Calculated properties

## Zr₂Ni₂In (space group P4/mbm, no. 127)
PBEsol results
heat of formation: -0.55 eV/atom